crystal	space group	theory	result
Mn6CoRh	P4/mmm	r2SCAN	ΔEf -0.20 eV atom⁻¹
K₂S₂O₅	P2₁/m, #11	r2SCAN shifted to the HSE06 gap	photon energy at which the direct absorption coefficient reaches 1 μm⁻¹ 4.80 eV; calculated energy difference ΔE (absorption onset minus band gap) 0.05 eV; photon energy at which the direct absorption coefficient reaches 10 μm⁻¹ 4.88 eV; optical absorption coefficient for vertical transitions at a wavelength of 589 nm 0.00 per μm; ideal solar cell efficiency for a 0.5 μm thick absorber with direct absorption only 0.0 %